La3LuTe2SeS in Pm by PET-OMAD-S (machine-learned potential) → shear sound speed (polycrystalline) 1.747 km s⁻¹, elastic Debye temperature θ_D 192.9 K
Ba4Pd5Rh3Cd4 in Cm by PET-OMat-S (machine-learned potential) → shear sound speed (polycrystalline) 1.421 km s⁻¹, elastic Debye temperature θ_D 158.8 K
CsLiCd3O4 in Cm by r²SCAN → shear sound speed (polycrystalline) 2.104 km s⁻¹, elastic Debye temperature θ_D 279.1 K
KRb2Ag3O6 in P2/m by r²SCAN → shear sound speed (polycrystalline) 2.123 km s⁻¹, elastic Debye temperature θ_D 275.8 K